| Compound | Space group | Theory | Remark | Result |
|---|---|---|---|---|
| ScMnRuAl | F4̄3m | DFT-r2SCAN | - | bulk modulus 135 GPa |
| Pd₅AgSi | P4/mmm | DFT-r2SCAN | - | bulk modulus 163 GPa |
| CrPdPt6 | P4/mmm | DFT-r2SCAN | - | quadrupole coupling size (Pd) 39.7 MHz; highest NQR line (Pd) 11.9 MHz |
| MgHf₂Pd₉ | P4/mmm | DFT-r2SCAN | metallic, and in good metals electrons carry most of the heat | bulk over shear modulus 2.38; longitudinal sound speed 4.73 km/s; transverse sound speed 2.46 km/s; mean sound speed 2.75 km/s; Debye temperature 327 K; minimum lattice thermal conductivity 0.86 W/(m K) |
| Ba2MgAu | R3m | r²SCAN+rVV10 | - | log moment slope with log volume -0.43; hydrostatic bulk modulus 14.6 GPa |
| AuIn | Pnma | DFT-r2SCAN | - | interband ε2 (0.5 eV) 103; interband ε2 (0.75 eV) 78; interband ε2 (1 eV) 52; interband ε2 (1.25 eV) 42; interband ε2 (1.5 eV) 36; interband ε2 (2 eV) 20 |
| HfTi₂Ni₂Pd₂As₄ | Pm | DFT-r2SCAN | - | mean Bader charge (Hf) 1.78 e; mean Bader charge (Ti) 1.44 e; mean Bader charge (Ni) -0.14 e; mean Bader charge (Pd) -0.46 e; mean Bader charge (As) -0.87 e |
| RbCd(NO2)3 | R3 | DFT-r2SCAN | - | formation energy -0.71 eV per atom |